DFT results

When neutral v(Ag) in Au4Ag4Sn (space group I4/mmm, No. 139) (27-atom host supercell) is calculated with HSE06, the density of states N(E) averaged over approximately EF ± 0.4 eV is 0.239 states/eV per atom.
We ran r2SCAN on FeNi6Ga (space group P4/mmm) and found that its density of states N(E) averaged over approximately EF ± 0.4 eV is 0.551 states/eV per atom, its electron spin polarization in an energy window around EF is -46.23 % and its maximum local spin moment is 3.217 μ_B.
When a neutral Mg interstitial in BaMg9Al3 (space group P-1) (26-atom cell) is calculated with r²SCAN-L, the density of states N(E) averaged over approximately EF ± 0.4 eV is 0.385 states/eV per atom.
When Pt9Sn2Sb (space group P4/mmm, No. 123) is calculated with HSE06, the density of states N(E) averaged over approximately EF ± 0.4 eV is 0.280 states/eV per atom.
We ran LDA on Pb substituting for Mo in β-MoB2 (space group R-3m) (1 in 8) and found that its density of states N(E) averaged over approximately EF ± 0.4 eV is 0.303 states/eV per atom.
When Ti2PtSi2 (space group P4/mbm) is calculated with HSE06, the density of states N(E) averaged over approximately EF ± 0.4 eV is 0.407 states/eV per atom.
We ran r²SCAN+SOC on Au(Cu) in NiCuAl2 (space group Fm-3m, No. 225) (sublattice concentration 1/8) and found that its density of states N(E) averaged over approximately EF ± 0.4 eV is 0.228 states/eV per atom.
When ZrPtZn2 (space group F-43m, No. 216) is calculated with r2SCAN, the density of states N(E) averaged over approximately EF ± 0.4 eV is 0.372 states/eV per atom.
When Ba2IrCu (space group R3m, No. 160) is calculated with PBEsol, the density of states N(E) averaged over approximately EF ± 0.4 eV is 0.670 states/eV per atom.
We ran r2SCAN on neutral Zn(Pd) (next to 4 Mo and 8 Pd) in MoPd6Zn (space group P4/mmm, No. 123) (32-atom host supercell) and found that its density of states N(E) averaged over approximately EF ± 0.4 eV is 0.561 states/eV per atom.
We ran r²SCAN+D3(BJ)-ATM on a neutral Zn-on-Rh antisite (4-fold site) in La2Rh3ZnGe4 (space group P-4m2) (30-atom cell) and found that its density of states N(E) averaged over approximately EF ± 0.4 eV is 0.499 states/eV per atom.
When neutral Si(i) in Si7C5Ge2 (space group Imm2, No. 44) (28-atom host supercell) is calculated with r²SCAN-L, the density of states N(E) averaged over approximately EF ± 0.4 eV is 0.119 states/eV per atom.
When Hf4InGa (space group P4/mcc) is calculated with r²SCAN+SOC, the density of states N(E) averaged over approximately EF ± 0.4 eV is 0.947 states/eV per atom.
We ran HSE06 on NbV2 (space group P6_3/mmc, No. 194) and found that its density of states N(E) averaged over approximately EF ± 0.4 eV is 0.711 states/eV per atom.
When Ta3Cr (space group P4/mmm) is calculated with BLYP, the density of states N(E) averaged over approximately EF ± 0.4 eV is 1.170 states/eV per atom.
When Ta substituting for Nb in TiNbV4 (space group F-43m) (1 in 4) is calculated with BLYP, the density of states N(E) averaged over approximately EF ± 0.4 eV is 1.583 states/eV per atom.
We ran r²SCAN+D3(BJ)-ATM on neutral Ga(In) in Nb4InGaB2 (space group P-6m2, No. 187) (32-atom host supercell) and found that its density of states N(E) averaged over approximately EF ± 0.4 eV is 0.303 states/eV per atom.
When D03 Fe3Ga (space group Fm-3m, No. 225) is calculated with PBEsol, the density of states N(E) averaged over approximately EF ± 0.4 eV is 0.953 states/eV per atom, the electron spin polarization in an energy window around EF is -31.17 % and the maximum local spin moment is 2.437 μ_B. Measurements on it find an ordered moment of 1.5 μB (for Fe, 298 K, site A).
When neutral v(Ta) in Ta2NbFe9 (space group R-3m, No. 166) (36-atom host supercell) is calculated with PBEsol, the density of states N(E) averaged over approximately EF ± 0.4 eV is 1.189 states/eV per atom, the electron spin polarization in an energy window around EF is -6.71 %, the total spin magnetic moment of the cell is 28.08 μ_B and the maximum local spin moment is 1.535 μ_B.
When NaLi7 (space group Im-3m) is calculated with AM05, the density of states N(E) averaged over approximately EF ± 0.4 eV is 0.464 states/eV per atom, the maximum phonon frequency at Γ (simulation cell) is 303.2 1/cm and the mixing energy relative to Na and Li in the Im-3m structure is 23.97 meV per atom.
We ran r²SCAN+SOC on a neutral Sn vacancy (next to 4 Au and 2 Cu) in Au4CuInSn6 (space group P1) (24-atom cell) and found that its density of states N(E) averaged over approximately EF ± 0.4 eV is 0.398 states/eV per atom.
When Ta2Ni3Al (space group P6_3/mmc, No. 194) is calculated with v2-sregTM, the density of states N(E) averaged over approximately EF ± 0.4 eV is 1.163 states/eV per atom.
We ran HSE06 on Hf2Nb2CN2 (space group C2) and found that its density of states N(E) averaged over approximately EF ± 0.4 eV is 0.304 states/eV per atom.
When ThCr2Si2-type NpCo2Si2 is calculated with vdW-DF2 (remark: not the ground state), the density of states N(E) averaged over approximately EF ± 0.4 eV is 1.258 states/eV per atom, the electron spin polarization in an energy window around EF is 50.59 % and the maximum local spin moment is 3.391 μ_B.
When Sc3Ni8In (space group P3m1, No. 156) is calculated with r2SCAN, the density of states N(E) averaged over approximately EF ± 0.4 eV is 0.802 states/eV per atom.
When MnFeCo2As2 (space group Pmc2_1, No. 26) is calculated with PBEsol+SOC, the density of states N(E) averaged over approximately EF ± 0.4 eV is 0.777 states/eV per atom, the maximum local spin moment is 3.157 μ_B and the max. abs. orbital moment on a single atom is 0.061 μ_B.
We ran r2SCAN on Rh3Mg2In (space group P4/mmm, No. 123) and found that its density of states N(E) averaged over approximately EF ± 0.4 eV is 0.431 states/eV per atom.
We ran r2SCAN on a neutral Si-on-Co antisite in TiCoSi (space group P4/nmm) (24-atom cell) and found that its density of states N(E) averaged over approximately EF ± 0.4 eV is 0.573 states/eV per atom.
When Ta3NiS6 (space group P6_322, No. 182) is calculated with PBEsol, the density of states N(E) averaged over approximately EF ± 0.4 eV is 0.509 states/eV per atom, the electron spin polarization in an energy window around EF is 0.32 % and the maximum local spin moment is 0.678 μ_B.
When Cd(Zn) in Mg3Zn2 (space group C2/m, No. 12) (sublattice concentration 1/12) is calculated with PBEsol, the density of states N(E) averaged over approximately EF ± 0.4 eV is 0.309 states/eV per atom.
When Y3AlN (space group Pm-3m) is calculated with LDA, the density of states N(E) averaged over approximately EF ± 0.4 eV is 0.371 states/eV per atom.
We ran HSE06 on Ti2Ru3Ir3Al4 (space group Imm2, No. 44) and found that its density of states N(E) averaged over approximately EF ± 0.4 eV is 0.176 states/eV per atom.